Computed values

At the r2SCAN+rVV10 level, CaHfO₃ in its perovskite form ((001) film at -3% biaxial strain, space group P21/m) (remark: not checked against measurements) shows a mean bond length of Ca of 2.397 Å, a shortest bond of Ca of 2.262 Å, an effective coordination number of Ca of 6.4, a largest displacement of Ca from its ideal site of 0.32 Å, a mean bond length of Hf of 2.058 Å and a shortest bond of Hf of 2.034 Å.
At the r2SCAN+rVV10 level, CaZrO₃ in its perovskite form ((111) film at 0% biaxial strain, space group P21/c) (remark: not checked against measurements) shows a mean bond length of Ca of 2.448 Å, a shortest bond of Ca of 2.336 Å, an effective coordination number of Ca of 6.3, a largest displacement of Ca from its ideal site of 0.28 Å, a mean bond length of Zr of 2.100 Å and a shortest bond of Zr of 2.096 Å.